Computed values

formula & case & method & remark & result \\
\hline
clean stepped Si(001)-2×1 with rebonded SB steps & reaction Ge2H6(g) → Ge2H5* + H* (dissociative adsorption) at two neighbouring rebonded atoms at a step's foot (bare Si and bare Si), 4.73 nm² slab cell & transition-state theory on HSE06-D3(BJ)//r2SCAN+rVV10 & r2SCAN+rVV10 missed its lab check on barriers; the steps were kept buckled, though a level form with spins is lower in some methods & log10 of the number of barrier crossings per second per free site from the gas at 1 Torr, 1000 °C 4.4 \\
α-cristobalite SiO2(101) with 4.9 single silanols per nm² & reaction O-WF5* + AlHMe2 → O-WHF4* + AlMe2F (ligand swap with a co-reactant; following O-H* + WF6 → O-WF5* + HF; the grafted W is bonded to one O of the surface), 1.63 nm² cell & transition-state theory on RPBE//r2SCAN+rVV10 & not checked against measurements; the products lie above the transition state & log10 of the number of barrier crossings per second per free site from the gas at 1 Torr, 200 °C -5.2; log10 of the number of barrier crossings per second per free site from the gas at 1 Torr, 300 °C -4.5; log10 of the number of barrier crossings per second per free site from the gas at 1 Torr, 400 °C -3.9; log10 of the rate constant in s⁻¹ from the adsorbed state at 100 °C 1.0; log10 of the rate constant in s⁻¹ from the adsorbed state at 200 °C 3.3; log10 of the rate constant in s⁻¹ from the adsorbed state at 300 °C 4.9 \\
otherwise H-covered Si(110) & reaction Ge2H6(g) → GeH3* + GeH3* (dissociative adsorption) at two bonded surface atoms (bare Ge and bare Ge), 1.25 nm² cell & transition-state theory on HSE06-D3(BJ)//r2SCAN+rVV10 & r2SCAN+rVV10 missed its lab check on barriers & log10 of the number of barrier crossings per second per free site from the gas at 1 Torr, 400 °C 0.4; log10 of the number of barrier crossings per second per free site from the gas at 1 Torr, 600 °C 0.7; log10 of the number of barrier crossings per second per free site from the gas at 1 Torr, 800 °C 1.0; log10 of the number of barrier crossings per second per free site from the gas at 1 Torr, 1000 °C 1.2; log10 of the rate constant in s⁻¹ from the adsorbed state at 400 °C 7.2; log10 of the rate constant in s⁻¹ from the adsorbed state at 600 °C 8.4 \\
otherwise Cl-covered Ge(001)-2×1 & reaction Ge2H6(g) → GeH3* + GeH3* (dissociative adsorption) at the two atoms of one dimer (bare Ge and bare Ge), 2.56 nm² cell & transition-state theory on HSE06-D3(BJ)//r2SCAN+rVV10 & r2SCAN+rVV10 missed its lab check on barriers; a lower path may exist & log10 of the number of barrier crossings per second per free site from the gas at 1 Torr, 300 °C 0.8; log10 of the number of barrier crossings per second per free site from the gas at 1 Torr, 400 °C 1.0; log10 of the number of barrier crossings per second per free site from the gas at 1 Torr, 500 °C 1.1; log10 of the rate constant in s⁻¹ from the adsorbed state at 300 °C 3.6; log10 of the rate constant in s⁻¹ from the adsorbed state at 400 °C 4.9; log10 of the rate constant in s⁻¹ from the adsorbed state at 500 °C 5.9 \\